| formula | theory | remark | result |
|---|---|---|---|
| V2MoO8(100) on LaCuOSe(101) | r2SCAN+rVV10 with HSE06 band edges | - | valence-band edge of the film above that of the substrate -1.41 eV; conduction-band edge of the film above that of the substrate -2.08 eV |
| P4/mbm Ta3B2(110) on P-3m1 MgBr2(0001) | r2SCAN+rVV10 | this method failed a lab check: work of separation | work of separation 0.34 J m-2 |
| P42/mnm MgF2(100) on P41212 TeO2(101) | r2SCAN+rVV10 | - | work of separation 0.43 J m-2; shortest interfacial contact distance 2.09 Å; interfacial dipole energy 0.86 eV |
| interface of AlN with AlGaN (81.25% Al) (substrate: Al0.625Ga0.375N(0001)) | HSE06+SOC | this method failed a lab check: barrier for holes | valence-band edge of the first layer above that of the second layer -0.072 eV |